Computed values

We ran HSE06 on orthorhombic Ti₂AlSiGe (space group Imm2, #44) and found that its E_f is -0.5 eV atom⁻¹.
When CsKRb2Te2 (space group P-3m1) is calculated with PBEsol, the E_f is -1.0 eV atom⁻¹.
We ran PBEsol on cubic Mg₆Ga₂N (space group Fm-3m, #225) and found that its E_f is -0.3 eV atom⁻¹.
When cubic Cs₃OI (space group Pm-3m, #221) is calculated with PBEsol+D4, the E_f is -1.4 eV atom⁻¹.